{"formula": "Si3CGe2", "sg": "I-4m2", "xc": "PET-OMat-S (machine-learned potential)", "ΔH_f [eV per atom]": 0.3}
{"formula": "TaP4", "sg": "C2/c", "xc": "MACE-MPA-0 (machine-learned potential)", "ΔH_f [eV per atom]": -0.3}
{"formula": "ordered SnS1.4Se0.6", "sg": "Cm", "case": "sheet, 1-layer", "xc": "PET-OMAD-S+D3(BJ) (machine-learned potential)", "ΔH_f [eV per atom]": -0.4}
{"formula": "BiPd2SrP", "sg": "I4mm", "xc": "DFT-LDA", "remark": "doubtful: it includes the strain energy of another functional's geometry", "ΔH_f [eV per atom]": -0.7}
{"formula": "W2S3Se", "sg": "Pm", "xc": "PBE+D3(BJ)", "ΔH_f [eV per atom]": -0.8}
{"formula": "InGaSb2", "sg": "P3m1", "xc": "DFT (PBE)", "remark": "doubtful: it includes the strain energy of another functional's geometry", "ΔH_f [eV per atom]": -0.1}
{"formula": "ReMoS4", "sg": "Pm", "xc": "DFT (PBE)", "remark": "doubtful: it includes the strain energy of another functional's geometry", "ΔH_f [eV per atom]": -0.6}
{"formula": "Sc2GaAl3N6", "sg": "Cm", "xc": "DFT (PBE)", "remark": "doubtful: it includes the strain energy of another functional's geometry", "ΔH_f [eV per atom]": -1.2}
{"formula": "Ti2TaNbRu8Al4", "sg": "I4/mmm", "xc": "DFT (PBE)", "ΔH_f [eV per atom]": -0.7}
{"formula": "Zr2HfCN2", "sg": "Imm2", "xc": "DFT (PBE)", "remark": "doubtful: it includes the strain energy of another functional's geometry", "ΔH_f [eV per atom]": -1.6}
{"formula": "SnPtS4", "sg": "C2/m", "case": "sheet, 1 layer", "xc": "PBE+D3(BJ)", "ΔH_f [eV per atom]": -0.4}
{"formula": "Sn3Zn2O8", "sg": "P63mc", "xc": "DFT (PBE)", "ΔH_f [eV per atom]": -1.5}